MgLa2Al (P4/mmm), neutral La-on-Al antisite, 32-atom cell, from the pure elements | r²SCAN+SOC (remark: doubtful: it includes the strain energy of another functional's geometry) | E<sub>form</sub> 1.03 eV
Sc2Ga2Al (P4/mbm), neutral Al vacancy, 30-atom cell, from the pure elements | r2SCAN | E<sub>form</sub> 2.11 eV
NiRh<sub>7</sub> (Fm-3m, cubic), neutral V<sub>Rh</sub> defect (next to 2 Ni and 10 Rh), supercell size: 32 atoms, chemical potential limit: Ni-rich | LDA (remark: doubtful: it includes the strain energy of another functional's geometry) | E<sub>form</sub> 2.37 eV
BiPd<sub>8</sub>Pt<sub>2</sub> (P-1, triclinic), neutral V<sub>Pt</sub> defect, vs. pure elements, 33 atoms/cell | r²SCAN+SOC (remark: doubtful: it includes the strain energy of another functional's geometry) | E<sub>form</sub> 1.38 eV
Ge<sub>5</sub>Si<sub>8</sub>Sn (Cm, monoclinic), neutral V<sub>Ge</sub> defect (next to 1 Ge, 1 Si and 2 Sn), vs. pure elements, 42 atoms/cell | r2SCAN | E<sub>form</sub> 1.90 eV
I<sub>4</sub>MgV, neutral Vac<sub>I</sub> defect (next to 1 Mg and 2 V) in a sheet, vs. pure elements, 36 atoms/cell | SevenNet-l3i5 (machine-learned potential) | E<sub>form</sub> 2.43 eV
Al<sub>3</sub>CoSi<sub>2</sub>Y<sub>3</sub> (P31m, trigonal), neutral V<sub>Si</sub> defect, vs. pure elements, 27 atoms/cell | r2SCAN | E<sub>form</sub> 2.33 eV
CdCsCuSe<sub>2</sub> (C2/m, monoclinic), neutral V<sub>Cd</sub> defect, vs. pure elements, 30 atoms/cell | HSE06 (remark: doubtful: it includes the strain energy of another functional's geometry) | E<sub>form</sub> 2.29 eV
trigonal CsFeMo2O8 (P-3), neutral Mo vacancy (V_Mo), relative to the pure elements, supercell of 36 atoms | r2SCAN (remark: not the ground state) | E<sub>form</sub> 11.29 eV
In12GaSn3 (P4/mmm), neutral In vacancy (site 5 of 5), 32-atom cell, from the pure elements | r²SCAN+SOC (remark: doubtful: it includes the strain energy of another functional's geometry) | E<sub>form</sub> 0.06 eV
Si<sub>2</sub>Ta<sub>3</sub> (P4/mbm, tetragonal), neutral V<sub>Ta</sub> defect (6-fold site), supercell size: 30 atoms, chemical potential limit: Si-rich | PET-MAD-S 1.6 (machine-learned potential) | E<sub>form</sub> 1.25 eV
Al<sub>11</sub>RuY (P-1, triclinic), neutral V<sub>Al</sub> defect (next to 8 Al and 2 Ru), vs. pure elements, 26 atoms/cell | mBEEF (remark: doubtful: it includes the strain energy of another functional's geometry) | E<sub>form</sub> 0.41 eV
Al<sub>8</sub>CaFe<sub>4</sub> (C2/m, monoclinic), neutral N<sub>i</sub> defect, vs. pure elements, 26 atoms/cell | HSE06 (remark: doubtful: it includes the strain energy of another functional's geometry) | E<sub>form</sub> -0.47 eV
Mn5FeNi4 (P4/m), neutral Mn-on-Ni antisite, 30-atom cell, from the pure elements | PBEsol (remark: doubtful) | E<sub>form</sub> 0.11 eV
Sb<sub>6</sub>Se<sub>2</sub>Te<sub>7</sub> (Cm, monoclinic), neutral Te<sub>Se</sub> defect (6-fold site), vs. pure elements, 45 atoms/cell | r2SCAN (remark: doubtful: it includes the strain energy of another functional's geometry) | E<sub>form</sub> 0.39 eV
C<sub>4</sub>MoNbTi<sub>6</sub> (R3m, rhombohedral), neutral V<sub>C</sub> defect (next to 1 Mo, 1 Nb and 4 Ti), vs. pure elements, 24 atoms/cell | PBEsol | E<sub>form</sub> 2.57 eV
PdPtSc<sub>2</sub> (Fm-3m, cubic), neutral Pd<sub>Pt</sub> defect, vs. pure elements, 32 atoms/cell | r²SCAN+SOC | E<sub>form</sub> 0.86 eV
Au<sub>6</sub>GaZn (C2/m, monoclinic), neutral V<sub>Au</sub> defect (next to 8 Au, 2 Ga and 2 Zn), vs. pure elements, 32 atoms/cell | N12 (remark: doubtful: it includes the strain energy of another functional's geometry) | E<sub>form</sub> 0.60 eV
HfNiGe (F-43m), neutral Ge vacancy, 24-atom cell, from the pure elements | HSE06 (remark: doubtful: it includes the strain energy of another functional's geometry) | E<sub>form</sub> 4.87 eV
Ti3Pd5 (Ibam), neutral C interstitial, 32-atom cell, Pd-rich | r2SCAN | E<sub>form</sub> 0.07 eV
tetragonal SrPdRhGe2 (P4/nmm), neutral interstitial N (N_i), relative to the pure elements, supercell of 30 atoms | SG4 (remark: doubtful: it includes the strain energy of another functional's geometry) | E<sub>form</sub> 0.83 eV
AlHRbSb (R3m, rhombohedral), neutral V<sub>H</sub> defect, vs. pure elements, 32 atoms/cell | r2SCAN | E<sub>form</sub> 1.11 eV
MgS<sub>3</sub>Zn<sub>2</sub> (P31m, trigonal), neutral V<sub>S</sub> defect (next to 1 Mg and 3 Zn), vs. pure elements, 36 atoms/cell | HSE06 (remark: doubtful: it includes the strain energy of another functional's geometry) | E<sub>form</sub> 4.03 eV
Hg<sub>2</sub>O<sub>4</sub>W (C2/c, monoclinic), neutral V<sub>Hg</sub> defect, vs. pure elements, 28 atoms/cell | HSE06 (remark: doubtful: it includes the strain energy of another functional's geometry) | E<sub>form</sub> 1.16 eV
Al<sub>5</sub>As<sub>3</sub>Se<sub>3</sub> (Pm, monoclinic), neutral V<sub>As</sub> defect (site 2 of 2), vs. pure elements, 33 atoms/cell | PBEsol | E<sub>form</sub> 3.88 eV
Al<sub>5</sub>As<sub>4</sub>N (Cm, monoclinic), neutral F<sub>i</sub> defect, vs. pure elements, 30 atoms/cell | vdW-DF3-opt1 (remark: doubtful: it includes the strain energy of another functional's geometry) | E<sub>form</sub> -3.80 eV
CdHg<sub>5</sub>Te<sub>6</sub> (P3m1, trigonal), neutral V<sub>Hg</sub> defect (site 4 of 5), vs. pure elements, 36 atoms/cell | r2SCAN (remark: doubtful) | E<sub>form</sub> 1.59 eV
BrClCo<sub>2</sub>Te<sub>2</sub> (Pmm2, orthorhombic), neutral V<sub>Te</sub> defect (site 2 of 2), vs. pure elements, 24 atoms/cell | HSE06 (remark: doubtful: it includes the strain energy of another functional's geometry) | E<sub>form</sub> -0.59 eV
B<sub>2</sub>CuO<sub>5</sub>Ra (C2, monoclinic), neutral V<sub>B</sub> defect, vs. pure elements, 27 atoms/cell | HSE06 (remark: doubtful: it includes the strain energy of another functional's geometry) | E<sub>form</sub> 10.43 eV
ordered InP<sub>0.25</sub>Sb<sub>0.75</sub> (R3m, rhombohedral), neutral Sb<sub>i</sub> defect, vs. pure elements, 32 atoms/cell | HSE06 (remark: doubtful: it includes the strain energy of another functional's geometry) | E<sub>form</sub> 2.30 eV
CrIr3 (P63/mmc), neutral Cr vacancy, 24-atom cell, Ir-rich | r²SCAN-L (remark: doubtful: it includes the strain energy of another functional's geometry) | E<sub>form</sub> 1.43 eV
AsSSn<sub>4</sub>Te<sub>2</sub> (P2/m, monoclinic), neutral V<sub>Sn</sub> defect (next to 1 As, 2 S and 3 Te), vs. pure elements, 32 atoms/cell | PET-OMAD-S (machine-learned potential) | E<sub>form</sub> 0.84 eV